## free-standing HfO2 slab (parent phase: monoclinic P21/c, orientation: (010), cation layers: 6), each surface carrying 2 added HF per 26 Å²
r2SCAN+rVV10 results
remark: not checked against measurements
effective coordination number in cation layer 1 (counted from the surface, mean of both faces): 6.8
effective coordination number in cation layer 2 (counted from the surface, mean of both faces): 6.8
effective coordination number in cation layer 3 (counted from the surface, mean of both faces): 6.8

## free-standing (001) slab of tetragonal (P42/nmc) ZrO2 with 2 cation layers, reference cell for hkl: 3.6 × 3.6 × 5.2 Å, adsorbate loading per face: 2 H2O per 26 Å²
r2SCAN+rVV10 results
remark: not checked against measurements; the film left that phase as it relaxed, and what it became depends on the search
effective coordination number in cation layer 1 (counted from the surface, mean of both faces): 7.4